Calculated properties

Calculations on the reaction Na-O + NH3 → Na-NH2 + H-O of one molecule with one Na-O bond in Na2Si2O5 in the amorphous state (one 2.27 Å bond, chosen for its low-lying saddle point, between the attacked Na (bonded to 4 O) and the leaving O (bonded to 1 Si and 3 Na, at 88°, 120° and 139° to the bond)) with transition-state theory on r²SCAN+rVV10 (remark: not checked against measurements; a learned potential made the glass; other bonds change too; the search is unsure in glasses with a metal; rough, as the saddle's unstable mode wasn't resolved; includes a lasting rearrangement of the glass; a higher saddle may lie on the way; no tunnelling or back reaction) yield a log10 of the rate per bond in s⁻¹ (in equilibrium with the gas at 1 bar, 400 °C) of 2.1 and a log10 of the rate per bond in s⁻¹ (in equilibrium with the gas at 1 bar, 900 °C) of 3.6.

With transition-state theory on r²SCAN+rVV10, we obtain for the reaction Ga-O + NH3 → Ga-NH2 + H-O of one molecule with one Ga-O bond in InGaZnO4 in the amorphous state (at a 1.84 Å scissile bond chosen as representative, where the attacked gallium has 4 O ligands and the leaving oxygen binds 2 Ga and 1 Zn at 115° and 122° to the bond) (remark: not checked against measurements; a learned potential made the glass; other bonds change too; the search is unsure in glasses with a metal; the attacked bond doesn't fully break; includes a lasting rearrangement of the glass; no tunnelling or back reaction) a log10 of the rate per bond in s⁻¹ (in equilibrium with the gas at 1 bar, 400 °C) of -10.5 and a log10 of the rate per bond in s⁻¹ (in equilibrium with the gas at 1 bar, 900 °C) of -4.1.